With r2SCAN+rVV10, we obtain for Al2O6SnZn [Pna21, orthorhombic] a density of 5.36 g/cm³, an energy above competing phases of 103 meV/atom and a cohesive energy of 5.52 eV/atom.
With DD-r2SCANH with spin-orbit coupling, we obtain for silver orthovanadate [R3c, rhombohedral] a theoretical band gap of 2.74 eV.